{"formula": "hexagonal tantalum molybdenum carbide (TaMo2C3)", "sg": "P-6m2, #187", "xc": "DFT (r2SCAN)", "DOS near EF (about ±0.4 eV) [states/eV per atom]": 0.379}